Computed values

At the LDA (VWN) level, beta-lithium aluminide (+2% biaxial strain in the (111) plane) shows an electronic DOS in a window of about ±0.2 eV centered on the Fermi energy of 0.181 states/eV per atom and a mean carrier speed at the Fermi energy of 5.653 10⁵ m/s.
According to PBEsol, MgZn2O3 (P3m1) has a volume of 11.9 Å³/atom.
According to r2SCAN, MnP-type NiSi (Pnma) has an electronic DOS in a window of about ±0.2 eV centered on the Fermi energy of 0.238 states/eV per atom.
According to SevenNet-0+D3(BJ) (machine-learned potential), LiSb2NbO6 (P4mm) has a volume of 14.6 Å³/atom.
At the PBE level, a two-dimensional structure of ScSb3Se2Te4 (remark: doubtful) shows an electron affinity χ of 4.03 eV.
According to PBE, zirconium(IV) silicate (Cmmm) (on the lattice of ZrGeO4) has a hole eff. mass (directional harmonic avg.) of 1.840 m_e.
At the RPBE level, a two-dimensional structure of SnGeSb4Te8 (remark: doubtful) shows an electron affinity χ of 4.77 eV.
At the LDA level, SnZnO2 (Cmc2_1) shows a hole eff. mass (directional harmonic avg.) of 0.560 m_e.
At the PBEsol+U level, Mg2VO4 (Fd-3m) (no spin) shows a calculated bandgap of 0.00 eV.
According to PBEsol, bismuth antimonate (Cmmm) has a longest Bi–neighbour distance in the first coordination sphere of 2.389 angstrom.
At the PBE level, barium monoferrite (BaFe2S4) (-2% uniaxial strain along [100]) shows a magnetic moment of 0.00 μB per atom.
At the PBEsol level, CaMg2Bi2 (P-3m1) shows a C13 of 21.48 GPa, a C33 of 62.26 GPa, a C44 of 26.16 GPa, a ν_H of 0.241, a polycrystalline longitudinal elastic wave velocity v_l of 3.508 km s⁻¹ and a transverse acoustic velocity v_T in polycrystalline form of 2.050 km s⁻¹.
According to PBE+D3(BJ), Au9InSnSb (P4mm) has an electronic DOS in a window of about ±0.4 eV centered on the Fermi energy of 0.341 states/eV per atom.
At the PBEsol0 level, ZnTiO2Cl2 (Pmm2) shows a calculated bandgap of 4.20 eV.
At the PBEsol level, LiAgS (P4/nmm) (remark: doubtful) shows a hole eff. mass (directional harmonic avg.) of 1.058 m_e.
According to PBE, Ti5Te4 (I4/m) (at 2 GPa) has a lattice parameter a of 10.12 angstrom, a c lattice constant of 3.684 angstrom, a mass per unit volume of 6.594 g/cm^3, an average nearest-neighbor distance of 2.781 angstrom, a smallest first-neighbour distance of titanium of 2.765 angstrom and a longest Ti–neighbour distance in the first coordination sphere of 2.930 angstrom. When Ti5Te4 (Ti5Te4 type, tI18, I4/m) at ambient pressure is measured, a = 10.16, c = 3.772 Å.
According to LDA, Hf2GaAl (Cmmm) (+2% biaxial strain in the (010) plane) has a volume of 17.8 Å³/atom.
At the LAK level, Sn3GeO8 (P2) shows a volume of 11.3 Å³/atom.
At the LDA level, rock-salt InP (Fm-3m) shows an electronic DOS in a window of about ±0.2 eV centered on the Fermi energy of 0.521 states/eV per atom and a mean carrier speed at the Fermi energy of 7.792 10⁵ m/s.
According to PBEsol, Na2TiO3 (Immm) has a volume of 10.6 Å³/atom.
At the PBEsol level, monoclinic tungstia (P2_1/c) (+1.6% biaxial strain in the (001) plane) (remark: doubtful) shows a hole eff. mass (directional harmonic avg.) of 1.766 m_e.
At the MACE-MPA-0 (machine-learned potential) level, Sr3SnSe (P3m1) shows a formation energy per atom of -0.87 eV/atom.
At the PBE level, HfZrO4 (I41/a) shows a lattice parameter a of 5.099 angstrom, a c lattice constant of 10.51 angstrom, a mass per unit volume of 8.111 g/cm^3 and an average nearest-neighbor distance of 2.065 angstrom.
According to PBE, InCuPtSn (F-43m) has a volume of 19.1 Å³/atom.
According to r2SCAN, Ca5Fe2V3O14 (P1) has a max. atomic spin moment m_s of 3.710 Bohr magnetons.
According to revTPSS, Bi2FeAlO6 (R3) (+2.4% biaxial strain in the (11-20) plane) has a magnetic moment of 0.50 μB per atom.
According to PET-MAD-S 1.6 (machine-learned potential), Tl2ZnZrS4 (C2/m) (+2% biaxial strain in the (001) plane) has an energy difference ΔE with respect to the unstrained lattice of 2.808 meV atom⁻¹ and an avg. in-plane stress (+ = tension) of 0.938 GPa.
At the PBE+D3(BJ) level, Si3GeN4SeO (P1) (+0.75% biaxial strain in the (100) plane) (remark: doubtful) shows an average electron effective mass of 0.48 m_e.
At the PBEsol level, coesite (silicon(IV) oxide) (-4.5% biaxial strain in the (001) plane) shows an energy difference ΔE with respect to the unstrained lattice of 30.21 meV atom⁻¹ and an avg. in-plane stress (+ = tension) of -9.862 GPa.
At the revTPSS level, Mo3ReS8 (Imm2) (at 2 GPa) shows a calculated bandgap of 0.00 eV.
According to r2SCAN, Ga2AlN3 (P3m1) (P3m1 order with 17% unlike pairs) has a formation energy per atom of -0.97 eV/atom.
According to LDA, Ba2LaFe3O9 (P-3m1) (+2% uniaxial strain along [11-20]) has a lattice parameter a of 5.431 angstrom, a c lattice constant of 6.584 angstrom, a mass per unit volume of 7.072 g/cm^3, an average nearest-neighbor distance of 2.069 angstrom, a smallest first-neighbour distance of lanthanum of 2.613 angstrom and a longest La–neighbour distance in the first coordination sphere of 2.767 angstrom.